Calculations on a C atom (bonded to 3 H and Si; one of 4 alike) of intact adsorbed SiMe3(NHSiMe3) on clean (110) surface of molybdenum (coverage 0.89 per nm²) with r²SCAN ΔSCF on r²SCAN+rVV10 geometries (remark: not checked against measurements) yield an initial-state part of the C 1s shift (relative to C bonded to 3 H and Si in gaseous SiMe3(NHSiMe3), after adding the adsorbate-free surface's work function) of 1.63 eV.

With r²SCAN+rVV10, we obtain for cyclohexene adsorbed on bare Cu(111) (coverage 1.14 per nm², intact) a total Bader charge summed over the adsorbate atoms, net of nuclear charge of 0.01 e and an adsorption-induced work function change of -1.07 eV.

Calculations on the gas-phase ion-pair formation e⁻ + BH2(OiPr) → BH(OiPr)⁺ + H⁻ + e⁻ with B2GP-PLYP-D3(BJ)//ωB97X-D3(BJ) (remark: not checked against measurements) yield a thermochemical threshold E_th(0 K) of 9.75 eV.

Calculations on S_Al substitution at the Σ3 (111)[11̄0] STGB in CsCl-type RuAl (1.62 solute atoms per nm²) with RPBE (remark: not checked against measurements) yield a segregation energy from the same sort of site in bulk RuAl (negative if bound) at the most stable site of -0.50 eV.

With HSE06-D3(BJ)//r²SCAN+rVV10, we obtain for the reaction HfBr* + 3 Cl* → Hf vacancy + HfCl3Br(g) at a top Hf atom (originally bonded to 4 O and 3 Cl) on surface-chlorinated monoclinic HfO₂(1̄11) (Cl coverage: 9.2 atoms/nm²) (1.31 nm² cell) (remark: not checked against measurements; includes the strain of a crowded layer; may include a rearrangement of the surface) an E_des(etch product) of 1.83 eV.

Calculations on an isolated pair of neutral Mo and Lu atoms (lowest electronic state found, relative to the separate atoms) with scalar-relativistic LDA (remark: not checked against measurements) yield an interatomic potential at 1.4 Å of 25.93 eV, an interatomic potential at 1.5 Å of 14.24 eV, an interatomic potential at 1.6 Å of 7.136 eV, an interatomic potential at 1.8 Å of 0.204 eV, an interatomic potential at 2 Å of -2.186 eV and an interatomic potential at 2.2 Å of -2.773 eV.

With CCSD(T)//ωB97X-D3(BJ), we obtain for the gas-phase oxidative addition of SiH₂Cl₂ to Pt(CH₃)₂ to form Pt(SiH₂Cl)(CH₃)₂Cl (remark: the same calculation in ωB97M-V missed its lab check on transition metals' reaction enthalpies) a heat of reaction ΔH at 298 K of -87.3 kJ mol⁻¹.

Calculations on an O atom (bonded to 2 In, 1 Ga and 1 Zn; 2.40 Å from the defect) at an O vacancy (charge +2; the missing O was bonded to 2 In, 1 Ga and 1 Zn; nearest metals Ga at 2.2 Å, Zn at 2.4 Å, In at 2.4 Å, In at 3.0 Å and Zn at 3.4 Å) in amorphous InGaZnO4 with HSE06 on r²SCAN geometries (remark: such values missed their lab check; a learned potential made the glass) yield a nuclear quadrupole coupling constant C_Q of ¹⁷O of 4.68 MHz.

With PBEsol ΔSCF on r²SCAN+rVV10 geometries, we obtain for a C atom (bonded to 3 H and Al; one of 2 alike) of intact adsorbed AlMe2Cl on bare NiAl(110) (coverage 1.08 per nm²) (remark: its lab check passed, but had no case like this) a C 1s core-level binding energy (CLBE, Fermi-level reference, aligned to one measured peak) of 282.93 eV.

Calculations on an unsupported nanowire of diameter 0.46 nm with its axis along [100], made of tetragonal WSi₂ [I4/mmm, tetragonal] (4 atoms per repeat, as W2Si2, 300 K, current along the wire) with PBEsol on rescaled r²SCAN geometries (remark: not checked against measurements; the relaxation wasn't fully converged; functionals differ widely on its moments) yield a Sharvin conductance at a Fermi-level offset of -0.2 eV of 3.96 G₀, a Sharvin conductance at a Fermi-level offset of -0.1 eV of 3.72 G₀, a Sharvin conductance at a Fermi-level offset of +0.1 eV of 4.00 G₀ and a Sharvin conductance at a Fermi-level offset of +0.2 eV of 3.92 G₀.

With r2SCAN, we obtain for the Al_Si substitutional defect at the (110) twin boundary in MnP-type NiSi (substituting for Si 1.0 Å from the boundary plane, one solute atom per 0.68 nm²) (remark: not checked against measurements) an energy of the segregated solute minus that of the solute on a substitutional site in bulk NiSi of 0.14 eV.

With a mean-field microkinetic model on rev-vdW-DF2 (worse than guessing on published processes), we obtain for thermal ALD of TiAl on Al-terminated γ-TiAl(110) from Ti(N(CH3)2)4, then Al(CH3CH(CH2)CH3)3 (doses: 10 Pa for 2 s then 100 Pa for 10 s, with 5 s purges) (remark: this model missed its lab check; the model has no sink for the precursor's carbon, so any that stays limits growth; saturation is unsure, as dense layers rebuild the surface; the cycles deposit an excess of the co-reactant's metal, with solid AlN favoured; the co-reactant alone keeps depositing its own metal) a net Al atom uptake per ALD cycle at 300 °C of 1.4 atoms/nm², a net Ti atom uptake per ALD cycle at 300 °C of 0.00 atoms/nm², a net Al atom uptake per ALD cycle at 400 °C of 4.2 atoms/nm² and a net Ti atom uptake per ALD cycle at 400 °C of 0.00 atoms/nm².